DFT results

When Zr6MnBi2 [#189] is calculated with WC, the magnetic moment is 0.09 μ_B/atom. When TiFeP (10-10) [#189] (slab thickness = 10.2 Å) is calculated with r2SCAN (remark: doubtful), the magnetic moment is 0.43 μ_B/atom. When the (11-20) surface of VTlF2 [R-3m] (8.2 Å film) is calculated with r2SCAN, the magnetic moment is 0.76 μ_B/atom. When Co3Ni (100) [#59] (slab thickness = 7.9 Å) is calculated with HSE12s (remark: doubtful: the cells may be in different spin or electronic states, so their differences needn't come from the stated change), the magnetic moment is 1.80 μ_B/atom. When the (10-10) surface of CrPdAs [P-62m] (5.6 Å film) is calculated with r2SCAN, the magnetic moment is 1.30 μ_B/atom. We ran HSE06 on Mn3Ni2 [#123] and found that its magnetic moment is 2.81 μ_B/atom. We ran HSE06 on CdCoOS [#129] and found that its magnetic moment is 0.71 μ_B/atom. When the (111) surface plane of uranium trialuminide (UAl3) [#221] (slab thickness = 12.2 Å) is calculated with LDA (VWN) (remark: not the ground state; doubtful), the magnetic moment is 0.51 μ_B/atom. As measured, PuP (Fm-3m) has a saturation moment per atom of 0.25 μB (NaCl type, approximate). When NaCl-type plutonium monophosphide is calculated with LDA, the magnetic moment is 2.41 μ_B/atom. We ran PBEsol on VCrFe (100) [#129] (slab thickness = 5.7 Å) (remark: doubtful) and found that its magnetic moment is 0.80 μ_B/atom. We ran HISS on Cs2MnSnTe4 (001) [#70] (slab thickness = 19.0 Å) and found that its magnetic moment is 0.62 μ_B/atom. We ran r2SCAN on Ti2Co3Al (100) [#65] (slab thickness = 4.1 Å) (remark: doubtful) and found that its magnetic moment is 0.19 μ_B/atom. When Co6Cu [#12] is calculated with PBEsol+SOC, the magnetic moment is 1.37 μ_B/atom. We ran r2SCAN on CrAu8Ag2 (001) [#2] (slab thickness = 22.7 Å) (remark: not the ground state) and found that its magnetic moment is 0.38 μ_B/atom. We ran r2SCAN on MgMnIn4Se3S5 [#8] and found that its magnetic moment is 0.36 μ_B/atom. We ran PBEsol on a (11-20) thin film of SrLaZn2Si2 (ca. 8 Å thick, in the ordered crystal's own setting, outermost La sites occupied by Gd) and found that its magnetic moment is 0.60 μ_B/atom. When Fe3Al2Ge [#194] is calculated with HSE06, the magnetic moment is 1.11 μ_B/atom. When SrFe2P2 (101) [#139] (slab thickness = 3.6 Å) is calculated with PBEsol+SOC, the magnetic moment is 0.76 μ_B/atom. We ran HSE06 on FeNb2TeS5 [#8] and found that its magnetic moment is 0.18 μ_B/atom. When ScVP2O8 [#12] is calculated with TASK, the magnetic moment is 0.17 μ_B/atom. When the (010) surface plane of gadolinium pyrosilicate (Gd2Si2O7) [#14] (slab thickness = 11.0 Å) is calculated with PBEsol, the magnetic moment is 1.27 μ_B/atom. We ran r2SCAN on the (010) surface of CoCu7 [P21/m] (6.2 Å film) and found that its magnetic moment is 0.24 μ_B/atom. When NiAgCu4 [#164] is calculated with PBEsol, the magnetic moment is 0.04 μ_B/atom. When Mg2MnNi3 (10-10) [#194] (slab thickness = 12.7 Å) is calculated with HISS, the magnetic moment is 0.91 μ_B/atom. We ran PBEsol on ZnVO3 (001) [#62] (slab thickness = 10.1 Å) and found that its magnetic moment is 0.20 μ_B/atom. When Ba2Cu2CoO2SeS [#65] is calculated with HSE06, the magnetic moment is 0.33 μ_B/atom. We ran r2SCAN+rVV10 on Ti5Co4Cu (101) [#123] (slab thickness = 11.5 Å) (remark: doubtful) and found that its magnetic moment is 0.43 μ_B/atom. We ran r2SCAN on Fe4Al3Si [#123] and found that its magnetic moment is 0.24 μ_B/atom. When a (100) thin film of W2Pt4Ni3 (ca. 8 Å thick, in the ordered crystal's own setting, outermost Ni sites occupied by Co) is calculated with HSE06, the magnetic moment is 0.11 μ_B/atom. We ran r2SCAN on CmAs [#225] and found that its magnetic moment is 3.50 μ_B/atom. We ran PBEsol on Tl2ReCl2Br4 (110) [#12] (slab thickness = 23.0 Å) (remark: not the ground state) and found that its magnetic moment is 0.33 μ_B/atom. We ran HSE06 on NiTaO4 (110) [#109] (slab thickness = 11.6 Å) and found that its magnetic moment is 0.17 μ_B/atom.